hydrogenated amorphous silicon-carbon alloy (a-SiC:H) with 42 at.% H (model composition Si₄₀C₄₄H₆₀), reaction Si-Si + HCl → Si-Cl + H-Si of one molecule with one Si-Si bond, typical-bond average, N = 3
functional: PBE0-D3(BJ) on r²SCAN+rVV10 geometries
remark: the same calculation in r2SCAN+rVV10 missed its lab check on reaction energies; the glass is a bond-switching model; many such bonds gave no path
energy of reaction from the separated gas molecule and glass, negative when energetically favored: 0.10 eV